Computed values

## trigonal LuScTe₂ (P3̄m1, No. 164)
PET-OMat-S (machine-learned potential) results
Hill shear modulus: 24.53 GPa
aggregate Young's modulus Y (VRH): 65.17 GPa
elastic constant C11: 81.32 GPa
elastic constant C12: 45.80 GPa
elastic constant C13: 59.32 GPa
elastic constant C33: 82.66 GPa

## monoclinic PdPtCu₂O₄ (P2/m, No. 10), -3% [001] uniaxial strain
r²SCAN results
refractive index n (λ = 193 nm): 1.038
k (193 nm): 1.159

## monoclinic Li₂NiBr₅ (Cm, No. 8), +1.6% (010) biaxial strain
GGA-PBEsol results
net spin moment: 0.00 μB/atom

## cubic HfMnIrGe (F4̄3m, No. 216)
HSE results
atomic volume: 14.6 Å³/atom

## orthorhombic Mg₄LaZn (Pmma, No. 51)
r²SCAN results
remark: doubtful: it includes the strain energy of another functional's geometry
heat of formation: -0.15 eV atom⁻¹

## theta-Al2Cu (I4/mcm)
r²SCAN results
cell parameter a: 5.987 angstrom
lattice constant c: 4.813 angstrom
ρ_calc: 4.524 g cm⁻³
mean nearest-neighbor separation: 2.504 angstrom
shortest Cu nearest-neighbor distance: 2.406 angstrom
experiment: a = 6.066, c = 4.874 Å (θ (tetragonal)), density 4.36 g/cm³ (θ)

## trigonal HfTi₅C₄ (P3m1, No. 156)
GGA-PBEsol results
heat of formation: -0.75 eV atom⁻¹

## YOCl (R-3m)
HSE06+D3 results
computed band gap E_g: 5.86 eV

## trigonal Ba₃CaCo₂O₈ (P3̄m1, No. 164)
DFT-LDA results
remark: not the ground state
net spin moment: 0.70 μB/atom

## monoclinic TiSnSSe₃ (Cm, No. 8), +1% (100) biaxial strain
HSE06+D3(BJ) results
computed band gap E_g: 0.00 eV

## zinc-blende HgS, -3.6% strain along the [111] axis, no transverse cell relaxation
GGA-PBEsol results
strain-induced change in total energy: 9.801 meV atom⁻¹
tension-positive uniaxial stress: -3.352 GPa

## trigonal Al₅InSb₂As₄ (P3m1, No. 156)
DD-RSH-CAM results
computed band gap E_g: 1.12 eV

## HfTiMo2O10 (P-1), +0.8% uniaxial strain along [001]
GGA-PBEsol results
computed band gap E_g: 2.18 eV

## orthorhombic PtNi₅Si₆ (Pmm2, No. 25)
WC results
heat of formation: -0.52 eV atom⁻¹

## trigonal TiSn₂Pt₂Se₁₀ (P3m1, No. 156), +1.2% [11̄00] uniaxial strain
rev-vdW-DF2 results
strain-induced change in total energy: 0.991 meV atom⁻¹
tension-positive uniaxial stress: 1.179 GPa

## orthorhombic GaVSe₄ (Pnc2, No. 30)
r²SCAN results
atomic volume: 21.0 Å³/atom

## monoclinic LuAg₅ (C2/m, No. 12)
SevenNet-0 (machine-learned potential) results
heat of formation: -0.15 eV atom⁻¹

## rhombohedral BaPtGe₂ (R3̄m, No. 166)
r²SCAN results
atomic volume: 23.6 Å³/atom

## Mg2FeO4 (Cmmm), spins up-up-down
r²SCAN results
net spin moment: 0.10 μB/atom

## monoclinic ScBN₂ (C2/m, No. 12), -2% [100] uniaxial strain
GGA-PBEsol results
atomic volume: 9.0 Å³/atom

## La2AgAs2O (C2/m), -0.8% uniaxial strain along [001]
HSE results
cell parameter a: 15.34 angstrom
b-axis lattice constant: 4.400 angstrom
lattice constant c: 10.95 angstrom
ρ_calc: 6.838 g cm⁻³
mean nearest-neighbor separation: 2.477 angstrom
shortest La–neighbor distance in the first coordination shell: 2.368 angstrom

## trigonal TiW₂TaCo₈ (P3m1, No. 156)
PBEsol+DMFT results
largest persistent d-electron local moment in the paramagnet: 0.401 Bohr magnetons
maximum instantaneous local moment of a d shell: 1.612 Bohr magnetons
QP mass enhancement: 1.451

## tetragonal AgCu₂Cl₄ (P4̄2m, No. 111), under 1 GPa
BEEF-vdW results
N(E) within ~0.2 eV of E_F: 1.221 states/eV per atom

## tetragonal ZrGeO₄ (P4/nbm, No. 125), under biaxial strain of +2% in the (001) plane, other dimensions fixed
DSH results
computed band gap E_g: 6.30 eV

## KBrF6 (R-3m)
GGA-PBEsol results
ρ_calc: 2.933 g cm⁻³
mean nearest-neighbor separation: 2.034 angstrom
cell parameter a: 5.483 angstrom
lattice constant c: 15.20 angstrom
mean distance between the potassium site and the 12 closest atoms: 3.093 angstrom

## orthorhombic BeHg₂SSe₂ (Imm2, No. 44)
PET-OMAD-S (machine-learned potential) results
remark: without LO-TO splitting
highest phonon wavenumber at q = 0 (without LO–TO splitting): 477 cm-1

## tetragonal Rb₂MoOCl₅ (I4mm, No. 107)
GGA-PBEsol results
atomic volume: 26.6 Å³/atom

## Sc8Ge4O (R-3m), at 5 GPa
GGA-PBEsol results
cell parameter a: 6.410 angstrom
lattice constant c: 19.77 angstrom
ρ_calc: 4.717 g cm⁻³
mean nearest-neighbor separation: 2.449 angstrom
mean distance between the oxygen site and the 6 closest atoms: 2.195 angstrom

## Pb2MgSe3 (Immm), +3% biaxial strain in the (001) plane, other dimensions held
MACE-MPA-0 (machine-learned potential) results
strain-induced change in total energy: 14.88 meV atom⁻¹
mean biaxial stress (tension positive): 2.737 GPa

## tetragonal Pd₅Zn₄Al (P4/mmm, No. 123)
optB88-vdW results
remark: doubtful: it includes the strain energy of another functional's geometry
heat of formation: -0.60 eV atom⁻¹

## orthorhombic CFN (Pmmn, No. 59)
HSE06+D3 results
atomic volume: 18.0 Å³/atom

## RuCuZn2 (Fm-3m)
PET-OMAD-S (machine-learned potential) results
Hill shear modulus: 47.76 GPa
aggregate Young's modulus Y (VRH): 130.8 GPa
structural energy difference relative to the P4/mmm form: 88.21 meV atom⁻¹
VRH Poisson's ratio: 0.369